DFT (PBE) gives a two-dimensional structure of TiZrTeSe₃ an E_f of -1.1 eV atom⁻¹. DFT (LDA) gives Ca2N (R-3m) (remark: doubtful: it includes the strain energy of another functional's geometry) an E_f of -1.0 eV atom⁻¹. PBE+D3(BJ) gives Pb₂CdMg₃O₈ (R-3m, No. 166) (remark: doubtful: it includes the strain energy of another functional's geometry) an E_f of -1.7 eV atom⁻¹. PET-OMAD-S (machine-learned potential) gives LiGaS2 (P-3m1) an E_f of -0.9 eV atom⁻¹. r2SCAN+D4 gives a sheet of rhombohedral Sb2Se3 (R-3m) (1 layer) (remark: doubtful: it includes the strain energy of another functional's geometry) an E_f of -0.2 eV atom⁻¹. PET-OMat-S (machine-learned potential) predicts that PbGe₃STeSe₂ (Pm, No. 6) (remark: doubtful: it includes the strain energy of another functional's geometry) has an E_f of -0.2 eV atom⁻¹. DFT (PBE) gives WMoO6 (Imma) (remark: doubtful: it includes the strain energy of another functional's geometry) an E_f of -2.0 eV atom⁻¹. DFT (PBE) gives LaLuO₃ (lanthanum lutetium oxide) (Pnma, No. 62) (remark: doubtful: it includes the strain energy of another functional's geometry) an E_f of -3.4 eV atom⁻¹. SCAN gives Zn₂CuNaH₆ (Fm-3m, No. 225) an E_f of 0.3 eV atom⁻¹. MACE-MPA-0 (machine-learned potential) gives Sn₂Si₆GeC₇ (Imm2, No. 44) an E_f of 0.3 eV atom⁻¹. PW91 gives GaAlS₃ (R3c, No. 161) an E_f of -0.8 eV atom⁻¹. DFT (LDA) predicts that In2ScGaAl4O12 (P1) (remark: doubtful: it includes the strain energy of another functional's geometry) has an E_f of -2.8 eV atom⁻¹. PET-OMAD-S (machine-learned potential) gives GeSiC₂ (R3m, No. 160) an E_f of 0.2 eV atom⁻¹. DFT (LDA) predicts that IrVWHfO₈ (Pmmm, No. 47) (remark: doubtful) has an E_f of -2.6 eV atom⁻¹. PW91 predicts that BiSbSe₃ (Pnma, No. 62) (remark: doubtful: it includes the strain energy of another functional's geometry) has an E_f of -0.3 eV atom⁻¹. DFT (PBEsol) gives alpha-vanadium pentoxide an E_f of -2.3 eV atom⁻¹. In experiments on it, the formation enthalpy is -1550.2 kJ/mol (298 K). rev-vdW-DF2 predicts that Ge₄Se₃S (R3m, No. 160) has an E_f of -0.3 eV atom⁻¹. DFT (PBEsol) gives TiZrSr₂O₆ (Fm-3m, No. 225) an E_f of -3.3 eV atom⁻¹. MACE-MPA-0 (machine-learned potential) predicts that Ti₂SiGe (Cmmm, No. 65) has an E_f of -0.5 eV atom⁻¹. MACE-MPA-0 (machine-learned potential) predicts that NbNa₂SbO₆ (R3, No. 146) has an E_f of -2.2 eV atom⁻¹. PET-OMat-S (machine-learned potential) predicts that WV₂C₃ (P-62c, No. 190) has an E_f of -0.2 eV atom⁻¹. DFT (LDA) gives a two-dimensional structure of α-tin monoxide (P4/nmm, No. 129) (1 layer thick) an E_f of -1.4 eV atom⁻¹. PET-OMat-S (machine-learned potential) predicts that Sn₂InPd (P-3m1, No. 164) has an E_f of -0.3 eV atom⁻¹. DFT (LDA) predicts that Ge₃Hf₂SiN₈ (C2, No. 5) has an E_f of -1.0 eV atom⁻¹.